Simulation summary

r2SCAN with HSE06 band edges gives P on Si's site in Be2GeSiAs4 (I-4) (in the growth that favours it most) a midgap formation energy of 0.95 eV.
r²SCAN gives the (101) surface of Au₂In (I4/mmm, tetragonal) (outermost layer a half layer of In, subsurface Au) an outward displacement of the outermost In atoms relative to the slab centre of -1.35 angstrom.
r2SCAN with HSE06 band edges predicts that Nb_Ti in TiSn₃O₈ (Immm, orthorhombic) (remark: further charges may be stable) has a PL FWHM (300 K, hole capture, initial charge 0) of 0.61 eV.
r2SCAN+rVV10 predicts that V_Cd (q = 0) in AgCd₂AlSe₄ (I4̄2m, tetragonal) (cadmium chemical potential at its upper limit) has a defect formation enthalpy ΔHf of 3.30 eV.
r2SCAN on a learned potential's paths gives V_Zr migration in h-ZrRuP (P6̄2m, hexagonal) (path: the easiest) an activation energy for migration of 3.26 eV.
r²SCAN predicts that parsonsite (Pb₂UO₂(PO₄)₂) has a computed Eg of 2.12 eV.
r²SCAN predicts that the (110) surface of MnFeAl₂ (Pmmm, orthorhombic) (outermost layer MnFeAl₂, subsurface MnFeAl₂) has a half the trace of the surface stress tensor (tensile positive) of 1.0 N/m.
r²SCAN gives a random solid solution of Co₀.₂₅₄Pt₀.₇₄₆ (Fm3̄m, cubic) an average magnitude of the local Pt spin moment (atomic spheres) of 0.33 μB and an average magnitude of the local Co spin moment (atomic spheres) of 2.26 μB.